Computed values

Cr2AlAs [P21], +3% biaxial strain in the (100) plane by DFT-PBEsol => magnetic moment 0.29 μB per atom
Na2CoMnO4 [I-4m2] by DFT-PBEsol => magnetic moment 0.51 μB per atom
CoFe [P21/m] by optB88-vdW => magnetic moment 2.11 μB per atom; vs measured: CoFe (phase not stated): saturation moment per atom = 2.4 μB (293 K)
O4TiV, atomically thin sheet, uniaxially strained in-plane by +1.5%, normal to a shortest lattice vector, remaining dimensions unchanged by DFT-PBE => magnetic moment 0.17 μB per atom
Mo4FeS8 [F-43m], on the lattice of V4FeS8 by DFT-PBEsol => magnetic moment 0.22 μB per atom
CoMnNiPt [Pmmm], biaxial ε∥ = -1.5%, (001) plane by DFT-PBEsol => magnetic moment 1.10 μB per atom
Ba2MnNbO6 [I4/mmm] by DFT (r2SCAN) => magnetic moment 0.00 μB per atom
K2Mn6O7 [P42/mnm] by PBE+U => magnetic moment 0.00 μB per atom